Zr2Ta2CN3 (Imm2)
functional: SevenNet-l3i5 (machine-learned potential)
ΔE_f: -0.92 eV/atom

Hf3Pd4Si4 (Immm)
functional: vdW-DF2
volume per atom: 17.2 A^3/atom